Simulation summary

HSE06 on r²SCAN+rVV10 geometries gives HfO2 in the orthorhombic Pbcn structure with 18.8% Fe on the cation sublattice and 4.69% charge-compensating vacancies on the O sublattice (zero stress, one Hf26Fe6O61 special quasirandom structure (SQS)) (remark: not checked against measurements) a total energy relative to the ferroelectric orthorhombic phase (Pca21) of -17.3 meV per formula unit. GGA-PBEsol gives tetragonal (P42/nmc) Hf0.5Zr0.5O2 with La on 6.25% of the cation sites, Y on 6.25% of the cation sites and compensating vacancies on 3.12% of the O sites (stress-free, one quasi-random Hf14Zr14La2Y2O62 cell) (remark: the same calculation in r2SCAN+rVV10 missed its lab check) a total energy relative to the ferroelectric orthorhombic phase (Pca21) of -12.7 meV per formula unit. LDA gives monoclinic (P21/c) HfO2 with Al on 6.25% of the cation sites and F on 3.12% of the anion sites (stress-free, one quasi-random Hf30Al2O62F2 cell) (remark: not checked against measurements) a total energy relative to the ferroelectric orthorhombic phase (Pca21) of -49.4 meV per formula unit. GGA-PBEsol gives antipolar o-Hf0.5Zr0.5O2 (Pbca) with 6.25% Dy cation substitution compensated by 1.56% vacancies on the O sublattice (zero stress, one Hf15Zr15Dy2O63 special quasirandom structure (SQS)) (remark: not checked against measurements) a total energy relative to the ferroelectric orthorhombic phase (Pca21) of -10.0 meV per formula unit. r²SCAN predicts that antipolar o-Hf0.5Zr0.5O2 (Pbca) with 12.5% Er cation substitution compensated by 3.12% vacancies on the O sublattice (zero stress, one Hf14Zr14Er4O62 special quasirandom structure (SQS)) (remark: not checked against measurements) has a total energy relative to the ferroelectric orthorhombic phase (Pca21) of -0.7 meV per formula unit. HSE06 on r²SCAN+rVV10 geometries predicts that oxygen-deficient antipolar Pbca Hf0.5Zr0.5O2 with cation fractions of 3.12% Ga and 3.12% Sc compensated by vacancies at 1.56% of the oxygen positions (zero stress, one Hf15Zr15GaScO63 special quasirandom structure (SQS)) (remark: not checked against measurements) has a total energy relative to the ferroelectric orthorhombic phase (Pca21) of -6.3 meV per formula unit. HSE06 on r²SCAN+rVV10 geometries gives P21/c ZrO2 with 6.25% of the cations replaced by La, charge-balanced by O vacancies at 1.56% site concentration (zero stress, one Zr30La2O63 special quasirandom structure (SQS)) (remark: not checked against measurements) a total energy relative to the ferroelectric orthorhombic phase (Pca21) of -33.6 meV per formula unit. LDA gives tetragonal (P42/nmc) HfO2 with La on 6.25% of the cation sites, Sc on 6.25% of the cation sites and compensating vacancies on 3.12% of the O sites (stress-free, one quasi-random Hf28La2Sc2O62 cell) (remark: the same calculation in r2SCAN+rVV10 missed its lab check; the tetragonal cell is distorted, and is tetragonal only on average) a total energy relative to the ferroelectric orthorhombic phase (Pca21) of -19.7 meV per formula unit. HSE06 on r²SCAN+rVV10 geometries gives lutetium and niobium co-doped ZrO2, monoclinic P21/c polymorph, 3.12% and 3.12% of cation sites respectively (zero stress, one Zr30LuNbO64 special quasirandom structure (SQS)) (remark: not checked against measurements) a total energy relative to the ferroelectric orthorhombic phase (Pca21) of -59.6 meV per formula unit. r²SCAN+rVV10 gives HfO2, tetragonal, S.G. P42/nmc, cation sites 12.5% In and 12.5% Ta (zero stress, one Hf24In4Ta4O64 special quasirandom structure (SQS)) (remark: this method missed its lab check; the tetragonal cell is distorted, and is tetragonal only on average) a total energy relative to the ferroelectric orthorhombic phase (Pca21) of 60.9 meV per formula unit. LDA predicts that monoclinic (P21/c) ZrO2 with Sr on 6.25% of the cation sites and compensating vacancies on 3.12% of the O sites, with the dopants filling adjacent cation planes in turn, normal to the polar phase's c axis (stress-free, Zr30Sr2O62 cell) (remark: not checked against measurements) has a total energy relative to the ferroelectric orthorhombic phase (Pca21) of -28.6 meV per formula unit. r²SCAN+rVV10 gives antipolar o-HfO2 (Pbca) with 9.38% Sr cation substitution compensated by 4.69% vacancies on the O sublattice (zero stress, one Hf29Sr3O61 special quasirandom structure (SQS)) (remark: not checked against measurements; the polar phase is strongly distorted) a total energy relative to the ferroelectric orthorhombic phase (Pca21) of -59.9 meV per formula unit. LDA predicts that antipolar o-HfO2 (Pbca) with 9.38% Ni cation substitution compensated by 4.69% vacancies on the O sublattice (zero stress, one Hf29Ni3O61 special quasirandom structure (SQS)) (remark: not checked against measurements; an electronic state is unsure) has a total energy relative to the ferroelectric orthorhombic phase (Pca21) of -42.1 meV per formula unit. r²SCAN predicts that Hf0.5Zr0.5O2 in the antipolar orthorhombic phase, space group Pbca (No. 61) (zero stress, one Hf16Zr16O64 special quasirandom structure (SQS)) (remark: not checked against measurements) has a total energy relative to the ferroelectric orthorhombic phase (Pca21) of -13.0 meV per formula unit. r²SCAN+rVV10 predicts that antipolar orthorhombic (Pbca) Hf0.5Zr0.5O2 with Y on 6.25% of cation sites, compensating vacancies on 1.56% and uncompensated vacancies on 3.12% of O sites (zero stress, one Hf15Zr15Y2O61 special quasirandom structure (SQS)) (remark: not checked against measurements) has a total energy relative to the ferroelectric orthorhombic phase (Pca21) of -13.5 meV per formula unit. HSE06 on r²SCAN+rVV10 geometries gives antipolar o-HfO2 (Pbca) with 3.12% of cation sites occupied by La and 3.12% by Nb (zero stress, one Hf30LaNbO64 special quasirandom structure (SQS)) (remark: not checked against measurements) a total energy relative to the ferroelectric orthorhombic phase (Pca21) of -12.8 meV per formula unit. HSE06 on r²SCAN+rVV10 geometries gives t-phase ZrO2 (P42/nmc) doped with 12.5% Y (cation-site basis) and 6.25% F (anion-site basis) (zero stress, one Zr28Y4O60F4 special quasirandom structure (SQS)) (remark: the same calculation in r2SCAN+rVV10 missed its lab check) a total energy relative to the ferroelectric orthorhombic phase (Pca21) of 14.8 meV per formula unit. LDA gives tetragonal (P42/nmc) HfO2 doped with 6.25 at.% Te (cation basis) (zero stress, one Hf30Te2O64 special quasirandom structure (SQS)) (remark: the same calculation in r2SCAN+rVV10 missed its lab check; the tetragonal cell is distorted, and is tetragonal only on average) a total energy relative to the ferroelectric orthorhombic phase (Pca21) of 72.6 meV per formula unit. GGA-PBEsol gives antipolar o-ZrO2 (Pbca) with 3.12% of cation sites occupied by In and 3.12% by Nb (zero stress, one Zr30InNbO64 special quasirandom structure (SQS)) (remark: not checked against measurements) a total energy relative to the ferroelectric orthorhombic phase (Pca21) of -11.4 meV per formula unit. GGA-PBEsol gives oxygen-deficient antipolar Pbca Hf0.5Zr0.5O2 with cation fractions of 6.25% Gd and 3.12% Si compensated by vacancies at 1.56% of the oxygen positions (zero stress, one Zr15Hf14Gd2SiO63 special quasirandom structure (SQS)) (remark: not checked against measurements) a total energy relative to the ferroelectric orthorhombic phase (Pca21) of -4.3 meV per formula unit. r²SCAN gives P21/c ZrO2 with 18.8% of the cations replaced by Al, charge-balanced by O vacancies at 4.69% site concentration (zero stress, one Zr26Al6O61 special quasirandom structure (SQS)) (remark: not checked against measurements; the polar phase is strongly distorted) a total energy relative to the ferroelectric orthorhombic phase (Pca21) of -76.8 meV per formula unit. HSE06 on r²SCAN+rVV10 geometries predicts that HfO2, tetragonal, S.G. P42/nmc, cation sites 3.12% Al and 3.12% Ta (zero stress, one Hf30AlTaO64 special quasirandom structure (SQS)) (remark: the same calculation in r2SCAN+rVV10 missed its lab check; the tetragonal cell is distorted, and is tetragonal only on average) has a total energy relative to the ferroelectric orthorhombic phase (Pca21) of 47.6 meV per formula unit. r²SCAN+rVV10 predicts that monoclinic (P21/c) HfO2 with Al on 12.5% of the cation sites and compensating vacancies on 3.12% of the O sites, with the dopants clustered on neighbouring sites (supercell of Hf28Al4O62, σij = 0 for all components) (remark: not checked against measurements) has a total energy relative to the ferroelectric orthorhombic phase (Pca21) of -32.4 meV per formula unit. LDA gives antipolar Pbca ZrO2 with a cation-site Sn fraction of 6.25% and an uncompensated O-site vacancy fraction of 3.12% (zero stress, one Zr30Sn2O62 special quasirandom structure (SQS)) (remark: not checked against measurements) a total energy relative to the ferroelectric orthorhombic phase (Pca21) of -9.9 meV per formula unit. GGA-PBEsol predicts that antipolar o-Hf0.5Zr0.5O2 (Pbca) with 18.8% Fe cation substitution compensated by 4.69% vacancies on the O sublattice (zero stress, one Hf13Zr13Fe6O61 special quasirandom structure (SQS)) (remark: not checked against measurements) has a total energy relative to the ferroelectric orthorhombic phase (Pca21) of -8.7 meV per formula unit. r²SCAN+rVV10 gives monoclinic (P21/c) HfO2 with Al on 12.5% of the cation sites, Ce on 6.25% of the cation sites and compensating vacancies on 3.12% of the O sites (stress-free, one quasi-random Hf26Al4Ce2O62 cell) (remark: not checked against measurements) a total energy relative to the ferroelectric orthorhombic phase (Pca21) of -44.8 meV per formula unit. LDA predicts that antipolar orthorhombic (Pbca) ZrO2 with Y on 12.5% of the cation sites and compensating vacancies on 3.12% of the O sites, with the dopants filling adjacent cation planes in turn, normal to the polar phase's a axis (supercell of Zr28Y4O62, σij = 0 for all components) (remark: not checked against measurements; the polar phase is strongly distorted) has a total energy relative to the ferroelectric orthorhombic phase (Pca21) of 0.7 meV per formula unit. HSE06 on r²SCAN+rVV10 geometries predicts that vacancy-compensated N-doped tetragonal ZrO2 (P42/nmc), with N on 6.25% of anion sites and vacancies on 3.12% of O sites (supercell of Zr32O58N4, σij = 0 for all components) (remark: the same calculation in r2SCAN+rVV10 missed its lab check; the polar phase is strongly distorted; a more distorted form of the stress-free polar phase is lower) has a total energy relative to the ferroelectric orthorhombic phase (Pca21) of -16.4 meV per formula unit. GGA-PBEsol gives non-polar orthorhombic (Pbcn) HfO2 with La on 6.25% of the cation sites and W on 3.12% of the cation sites (stress-free, one quasi-random Hf29La2WO64 cell) (remark: not checked against measurements) a total energy relative to the ferroelectric orthorhombic phase (Pca21) of 50.4 meV per formula unit. GGA-PBEsol predicts that antipolar o-Hf0.5Zr0.5O2 (Pbca) with 6.25% Sr cation substitution compensated by 3.12% vacancies on the O sublattice (zero stress, one Hf15Zr15Sr2O62 special quasirandom structure (SQS)) (remark: not checked against measurements) has a total energy relative to the ferroelectric orthorhombic phase (Pca21) of -19.0 meV per formula unit. LDA predicts that antipolar o-ZrO2 (Pbca) with 3.12% of cation sites occupied by La and 3.12% by Nb (zero stress, one Zr30LaNbO64 special quasirandom structure (SQS)) (remark: not checked against measurements) has a total energy relative to the ferroelectric orthorhombic phase (Pca21) of -14.2 meV per formula unit. HSE06 on r²SCAN+rVV10 geometries gives monoclinic (P21/c) ZrO2 with Gd on 18.8% of the cation sites and compensating vacancies on 4.69% of the O sites (stress-free, one quasi-random Zr26Gd6O61 cell) (remark: not checked against measurements; the polar phase is strongly distorted; a more distorted form of the stress-free polar phase is lower) a total energy relative to the ferroelectric orthorhombic phase (Pca21) of -33.9 meV per formula unit.